[DFT (PBEsol)] Sc2S2Se (space group Immm): heat of formation = -1.87 eV atom⁻¹
[r²SCAN-L] Ni2AgRu4 (space group Imm2) (remark: doubtful: it includes the strain energy of another functional's geometry): heat of formation = 0.22 eV atom⁻¹